crystal, symmetry, system, method, remark, result
reaction Ni(EtCp)2* → Ni(EtCp)* + (EtCp)* on Ni/Si-terminated NiSi(111) precovered with 2.6 H per nm², -, simulation cell of 1.54 nm² in the surface plane, harmonic transition-state theory on optB88-vdW//rev-vdW-DF2, "the same calculation in rev-vdW-DF2 missed its lab check on clean surfaces' barriers; DFT didn't follow the whole path; may be too fast, as any rise to the separated fragments isn't counted", "log10(k_1/s⁻¹), forward step, T = 200 °C -0.7; log10(k_1/s⁻¹), forward step, T = 300 °C 1.7; log10(k_1/s⁻¹), forward step, T = 400 °C 3.4"
monoclinic hafnia, P21/c, "N_O–Ca_Hf center, charge state +1, S = 1, O site with 3 Hf neighbors at 2.08 Å on average, approximate C1 symmetry", r²SCAN on HSE06 geometries, -, total calcium spin population 0.02 electrons; total hafnium spin population 0.04 electrons; total nitrogen spin population 1.30 electrons; total oxygen spin population 0.64 electrons